Simulation summary

Zn5Se4Te(100) surface (space group I-4m2, No. 119), t_film = 6.1 Å by BLYP+D3(BJ) → electron affinity (EA) 3.23 eV
BiCs3SbBr9 (space group P3m1, No. 156) by r2SCAN+D3(BJ)-ATM → max. Γ phonon freq. (computed cell) 204.0 cm^-1, ΔE_mix vs. P-3m1 Cs3Sb2Br9 and P-3m1 Cs3Bi2Br9 -0.219 meV atom⁻¹